2H-molybdenum disulfide, Re_Mo defect, 2H polytype, at the measured lattice, charge +1, atom: Mo with 6 S at 2.40 Å, 3.2 Å from the defect / DFT (r2SCAN) / ground-state Bader charge of Mo 1.27 e / shift in the QTAIM atomic charge of Mo from its value in the defect-free crystal 0.03 e
zirconium disilicide (Cmcm), Mo diffusing by the vacancy mechanism, on Zr's site, paired with a vacancy of Zr, axes c < a < b / DFT (r2SCAN) / Q_Bader(Mo), lowest-energy state 0.39 e / μ(Mo) in the lowest-energy state 0 μB / relaxation volume Ω_rel of the lowest-energy state -17.4 Å^3 / d_min(Mo-Si) in the lowest-energy configuration 2.58 Å
adsorbate-free Rh(111), Mo atom (in Cl3MoO; bonded to O and 3 Cl, and to 3 Rh of the surface) of the adsorbed product of the step MoOCl4 → MoOCl3* + Cl*, coverage 1.01 per nm² / r2SCAN on r2SCAN+rVV10 geometries (remark: the product may have lower forms) / Bader charge on Mo in the ground state 1.81 e / Bader charge on Mo in the core-hole state, including the charge of the hole 1.39 e / gain in QTAIM electron population of the adsorbate due to the core hole (exaggerates the charge transfer) 1.19
adsorbate-free Mo(110), surface Mo atom (bonded to 10 Mo, and to N and C of the adsorbate; 0.1 Å above the adsorbate-free surface's top heavy atom) beside reacted SiH2(NEt2)2 (split into C8H21N2Si (on Mo) and H (on Mo)), coverage 0.65 per nm² / r2SCAN on r2SCAN+rVV10 geometries (remark: other products may be lower) / Bader charge on Mo in the ground state 0.36 e / Bader charge on Mo in the core-hole state, including the charge of the hole -0.10 e
hafnium carbide (Fm-3m), Mo_Hf defect / DFT (r2SCAN) / Mo Bader charge 1.59 e / μ(Mo) 0 μB / defect relaxation volume -5.6 Å^3 / shortest molybdenum-carbon distance 2.26 Å
Mo(110)–amorphous Al2O3–Mo(110) junction with O added at an areal density of 6.2 nm⁻², Mo atom (bonded to 2 O at 2.15 to 2.25 Å and 7 Mo at 2.54 to 3.12 Å; 3.0 Å from the defect's centre; in the electrode's outer plane) at La on Mo's site (0.6 Å outside the electrode's outer plane) in a stack / DFT (r2SCAN) (remark: one small model of the interface; the stack has a lower, rebuilt form) / Bader charge on Mo in the ground state 0.27 e
cubic indium oxide, Ga_In–Mo_In, charge +3, on the In site with 6 O at 2.13 to 2.23 Å, atom: Mo with 6 O at 1.81 to 2.17 Å, part of the defect / DFT (r2SCAN) / ground-state Bader charge of Mo 2.79 e